Simulation summary

| formula | case | theory | remark | result |
|---|---|---|---|---|
| Si(100) 2×1 with both atoms of every dimer bearing one F | etch step F2(g) → F (on a further Si) + F (on its neighbour Ge and a further Si), with the surface's Ge-Si parted (the first reaction of F2 near the Si-Ge back bond of (*Ge)2SiF2; once the site has reacted with 1 F2; Ge in place of two of the site's Si neighbours), in-plane supercell area: 1.18 nm2 | r²SCAN+rVV10 | - | zero-point correction to the adsorption energy before reaction 0.02 eV; ZPE correction to the reaction energy (separated reactants → product) 0.05 eV |
| α-cristobalite SiO2(101) surface with 4.9 single silanol groups/nm² | reaction O-SiHCl2* + NH2 → O-SiCl2* + NH3 (hydrogen abstraction by a radical; following O-H* + SiHCl3 → O-SiHCl2* + HCl; the grafted Si is bonded to one O of the surface), computational cell spanning 1.63 nm^2 | r²SCAN+rVV10 | no other adsorption site was searched | zero-point energy correction to the adsorption energy before reaction 0.01 eV |